Calculated properties

r²SCAN run on antiperovskite Sc3InN (Pm-3m), (110) surface, ending in half a plane of Sc over ScInN finished: shift of the outer Sc atoms toward the vacuum, relative to the slab midplane = -0.23 Å
r2SCAN+rVV10 run on ordered Cd₀.₇₅Zn₀.₂₅Te (No. 215), (110) slab, top layer CdZnTe₂, then Te, from the bulk band edges finished: conduction band minimum below the vacuum level = 4.23 eV
r2SCAN+U+rVV10 run on CdI2-type vanadium diiodide, (10-13) slab, top layer I, then I, V and I finished: E_surf = 0.33 J/m²
r²SCAN run on WMnIr6 (P4/mmm), (001) surface, ending in WMnIr2 over 4 Ir and, on the other side, ending in 4 Ir over WMnIr2 finished: averaged surface energy E_surf = 3.29 J/m², directionally averaged mean tensile surface stress f = 2.7 N/m
r²SCAN run on copper chromium diselenide (No. 160) finished: net spin moment = 0.00 μB per atom
HSE run on ZnP4O11 (P-1), (010) surface, ending in O over O, 2 O, P, PO, P and O, from the bulk band edges finished: conduction band minimum below the vacuum level = 3.09 eV
r2SCAN with HSE06 band edges run on gamma-germanium nitride (No. 227), S_N center (remark: further charges may be stable) finished: (+/-) CTL above the VBM = 2.98 eV, (+/-) CTL below the CBM = 0.46 eV
HSE run on zinc telluride, V_Zn-V_Zn pair (remark: the host may rearrange around v_Zn–v_Zn(0); v_Zn–v_Zn can rearrange into a lower defect) finished: complex binding energy (V_Zn⁰ + V_Zn⁰ ⇌ (V_Zn-V_Zn)⁰, energy released on pairing) = 1.07 eV
HSE run on RbAgSe₄ (No. 19), V_Ag center (remark: further charges may be stable; From another starting structure this defect rearranged the whole cell, so a lower form exists, its energies are upper limits, and its levels may be wrong) finished: (+/0) CTL above the VBM = 0.06 eV, donor ionization energy (+/0) = 1.89 eV, acceptor ionization energy (0/-) = 0.48 eV, (0/-) CTL below the CBM = 1.47 eV
r²SCAN run on Lu₀.₅In₁.₅O₃ (No. 206), statistically disordered mixed crystal finished: ΔE_f = -2.33 eV/atom
HSE run on 4H-silicon carbide, Hᵢ-Oᵢ pair finished: net magnetic moment of the defect with charge +1 = 0 μ_B, net magnetic moment of the defect with charge -1 = 0 μ_B
r²SCAN run on Ru₀.₁₂₅Ta₂.₈₇₅N₅ (No. 63), statistically disordered mixed crystal finished: mean nearest-neighbour Ta–N distance = 2.09 Å, mean nearest-neighbour Ru–N distance = 2.06 Å
r²SCAN run on alpha'-strontium orthosilicate (No. 62), (100) slab, top layer Sr, then O, 2 O, Si and Sr₂O₂ finished: E_surf = 1.09 J/m²
r2SCAN with HSE06 band edges run on Ag2CdO4 (I41/a), Cl on O's site (remark: further charges may be stable) finished: number of singly occupied orbitals in the +1 charge state = 0.00, number of singly occupied orbitals in the 0 charge state = 1
r2SCAN with HSE06 band edges run on HgBeS2 (Pna21), interstitial H, in the growth that favours it most (remark: further charges may be stable) finished: E_f(q = +1, E_F = E_VBM) = -0.05 eV, E_f(q = -1, E_F = E_VBM) = 4.34 eV
r2SCAN with HSE06 band edges run on Ba₃ZnON₂ (No. 123), V_Zn center finished: (4+/3+) CTL above the VBM = 0.13 eV, (4+/3+) CTL below the CBM = 1.16 eV, (3+/2+) CTL above the VBM = 0.47 eV, (3+/2+) CTL below the CBM = 0.82 eV
r²SCAN run on CaNi5Si2 (Immm), (103) surface, ending in Si over 2 Ni finished: work function = 4.21 eV
r2SCAN with HSE06 band edges run on BiGaIr₂S₆ (No. 11), Pb_Bi center, in the growth limit that most favours this defect finished: E_f(q = 0, E_F = E_VBM) = 1.04 eV, E_f(q = -1, E_F = E_VBM) = 1.08 eV
r2SCAN+U run on rhombohedral lanthanum cobalt manganite, V_Co⁰ center, Co-rich finished: total moment difference (final − initial) = -1 μ_B
r2SCAN with HSE06 band edges run on Ca₃In₂Si₃O₁₂ (No. 230), La_Ca center (remark: further charges may be stable) finished: number of singly occupied orbitals in the +1 charge state = 0.00, number of singly occupied orbitals in the 0 charge state = 1
r2SCAN+rVV10 run on Sr₂ScGeSe₅ (No. 36), (001) slab, top layer Se, then Sr, Se and Ge finished: work function = 4.07 eV
r2SCAN with HSE06 band edges run on TiSn3O8 (Immm), Dy on Sn's site, site 2b at 0 0.5 0.5, in the growth that favours it most (remark: further charges may be stable) finished: E_form (E_F at midgap) = 1.21 eV
r²SCAN run on AgAu₂ (No. 71), single aluminum impurity atom (remark: it replaces Ag) finished: E_sol at the solubility limit = 0.31 eV, ΔV = -2.7 Å³ per solute atom
r²SCAN run on NaSr3TaO6 (R-3c), (11-20) surface, ending in 2 Sr over 2 O finished: shift of the outer Sr atoms toward the vacuum, relative to the slab midplane = -0.21 Å
r2SCAN with HSE06 band edges run on α-zinc metaphosphate, S_O center, 8f site at (0.12, 0.07, 0.66), most favorable growth conditions for the defect (remark: further charges may be stable) finished: E_f(q = +4, E_F = E_VBM) = -1.84 eV, E_f(q = +3, E_F = E_VBM) = -1.98 eV, E_f(q = +2, E_F = E_VBM) = -1.97 eV, E_f(q = +1, E_F = E_VBM) = -0.60 eV, E_f(q = 0, E_F = E_VBM) = 1.08 eV
r²SCAN run on Ir₀.₂₅₄Ni₀.₇₄₆ (No. 225), statistically disordered mixed crystal finished: mean magnitude of m_s(Ni) inside atomic spheres = 0.80 μ_B, mean magnitude of m_s(Ir) inside atomic spheres = 0.46 μ_B
r2SCAN with HSE06 band edges run on AgIn(SO4)2 (C2/m), Sn on In's site finished: (+/-) CTL above the VBM = 2.48 eV, (+/-) CTL below the CBM = 1.83 eV
r2SCAN+U+rVV10 run on Fe₂PdBr₆Cl₂ (No. 147) finished: net moment μ_net of the free-standing layer = 8 μB per formula unit, monolayer thickness between outermost atomic centers = 8.91 Å, relaxation strain of the exfoliated layer = 0.0 %, layer-to-layer distance in the crystal = 8.99 Å, minimum interatomic separation between neighbouring layers = 3.68 Å
HSE run on MgO (Fm-3m), Al on Mg's site next to Na on Mg's site finished: complex binding energy (Fermi energy at the valence band edge, energy released on pairing) = 0.13 eV, complex binding energy (Fermi energy at mid-gap, energy released on pairing) = 0.41 eV, complex binding energy (Fermi energy at the conduction band edge, energy released on pairing) = 0.41 eV, complex binding energy (neutral pair from neutral constituents, energy released on pairing) = 6.67 eV
r2SCAN+U run on Cu₀.₇₅Ni₀.₂₅Nb₂O₆ (No. 60), statistically disordered mixed crystal finished: mixing energy per atom (ΔE_mix) = 0.1 meV/atom, alloy interaction parameter = 0.003 eV per shared site, net spin moment m_s = 0.14 μB per atom, density = 5.61 g/cc, deviation from Vegard's law, (V − V_Vegard)/V_Vegard = 0.2 %
HSE run on barium tritelluride (No. 113), (110) slab, top layer half a plane of Ba, then Te, from the bulk band edges finished: E_vac − E_VBM = 3.62 eV
r²SCAN run on PrP3O9 (C2221), (110) surface, ending in PrO over 2 O (remark: 4f levels left out) finished: occupied surface-state energy referenced to the valence band top = 0.58 eV, surface LUMO depth below the bulk conduction band minimum = 0.47 eV, half the trace of the surface stress tensor (tensile positive) = 0.4 N/m